At the MACE-MPA-0 (machine-learned potential) level, CsRbAuBr4 (Pmmm, no. 47) shows a Hill-averaged shear modulus GH of 4.09 GPa, an E_Hill of 10.37 GPa, a ν_VRH of 0.268, a longitudinal acoustic velocity (polycrystalline average) of 1.792 km s⁻¹, a transverse acoustic velocity vT in polycrystalline form of 1.008 km s⁻¹ and a Debye temperature derived from elastic moduli of 95.06 K.
At the Stillinger-Weber (force field) level, Cd4HgZnTe6 (P3m1, no. 156) shows a Hill-averaged shear modulus GH of 18.99 GPa, an E_Hill of 49.89 GPa, a C11 of 73.62 GPa, a C12 of 33.29 GPa, a C13 of 29.04 GPa and a C33 of 72.35 GPa.
At the GGA-PBEsol level, Sr2Cu2Cr2TeS5 (Pm, no. 6) shows a Hill-averaged shear modulus GH of 32.89 GPa, an E_Hill of 83.92 GPa, a highest spin moment of any atom of 2.818 μB, a ν_VRH of 0.276, a longitudinal acoustic velocity (polycrystalline average) of 4.672 km s⁻¹ and a transverse acoustic velocity vT in polycrystalline form of 2.599 km s⁻¹.
At the MACE-MPA-0 (machine-learned potential) level, In5Ga3As8 (C2/m, no. 12) shows a Hill-averaged shear modulus GH of 29.12 GPa, an E_Hill of 76.34 GPa, a ν_VRH of 0.311, a longitudinal acoustic velocity (polycrystalline average) of 4.008 km s⁻¹, a transverse acoustic velocity vT in polycrystalline form of 2.099 km s⁻¹ and a Debye temperature derived from elastic moduli of 250.6 K.